{"compound": "SrMoO4 (001) on Ta3N5 (110)", "method": "r2SCAN+rVV10", "work of separation [J/m²]": 0.985, "shortest distance across [Å]": 1.96, "interface dipole [eV]": -0.731}
{"compound": "Cmce P(010) on P42/mnm TiO2(110)", "method": "r2SCAN+rVV10", "work of separation [J/m²]": 0.0603, "shortest distance across [Å]": 1.56, "interface dipole [eV]": -0.465}
{"compound": "PrHg (110) on BAs (110)", "method": "r2SCAN+rVV10", "remark": "this method failed a lab check: work of separation", "work of separation [J/m²]": 1.81}
{"compound": "Im-3m Li(111) on P63/mmc Cr2AlC(0001)", "method": "r2SCAN+rVV10", "work of separation [J/m²]": 2.24, "shortest distance across [Å]": 2.75, "contact potential [eV]": -1.82}
{"compound": "Pt (110) on Gd2O3 (110)", "method": "r2SCAN+rVV10", "remark": "this method failed a lab check: work of separation", "work of separation [J/m²]": 2.07}
{"compound": "interface between Sn (100) and rock salt-type NaF (110)", "method": "r2SCAN+rVV10", "remark": "this method failed a lab check: a work of adhesion's change between two substrates", "work of separation [J/m²]": 0.350, "work of adhesion (at most twice the metal's surface energy) [J/m²]": 0.348, "contact angle [degrees]": 114}
{"compound": "YMg (110) on CaZrO3 (010)", "method": "r2SCAN+rVV10", "remark": "this method failed a lab check: work of separation", "work of separation [J/m²]": 1.66}
{"compound": "Lu2Ti2O7 (100) on monoclinic BiVO4 (010)", "method": "r2SCAN+rVV10", "work of separation [J/m²]": 1.13, "shortest distance across [Å]": 2.09, "interface dipole [eV]": -0.235}
{"compound": "In (001) on NbC (100)", "method": "r2SCAN+rVV10", "work of separation [J/m²]": 1.12, "shortest distance across [Å]": 2.45, "contact potential [eV]": 0.199}
{"compound": "P-3m1 HfS2(0001) on Ia-3 Dy2O3(110)", "method": "r2SCAN+rVV10", "work of separation [J/m²]": 0.463, "shortest distance across [Å]": 2.81, "interface dipole [eV]": 0.682}
{"compound": "LuS (100) on WC (10-10)", "method": "r2SCAN+rVV10", "work of separation [J/m²]": 3.01, "shortest distance across [Å]": 2.25, "contact potential [eV]": -3.14}
{"compound": "Pt (100) on MoN (10-10)", "method": "r2SCAN+rVV10", "work of separation [J/m²]": 4.13, "shortest distance across [Å]": 1.95, "contact potential [eV]": 1.40}
{"compound": "Nd2O2Te (101) on Cu2MgSiSe4 (010)", "method": "r2SCAN+rVV10", "work of separation [J/m²]": 0.620, "shortest distance across [Å]": 1.94, "interface dipole [eV]": -1.08}
{"compound": "MoSe2 (0001) on Ge2Sb2Te5 (0001)", "method": "r2SCAN+rVV10", "work of separation [J/m²]": 0.287, "shortest distance across [Å]": 3.63, "interface dipole [eV]": 0.0445}
{"compound": "NbSi2 (0001) on Cu (111), lattice match 2", "method": "r2SCAN+rVV10", "work of separation [J/m²]": 3.12, "shortest distance across [Å]": 2.32, "contact potential [eV]": -1.05}
{"compound": "ScAlN2 (010) [wurtzite (10-10)] on rhombohedral Al2O3 (01-12)", "method": "r2SCAN+rVV10", "work of separation [J/m²]": 2.22, "shortest distance across [Å]": 2.05, "interface dipole [eV]": -1.68}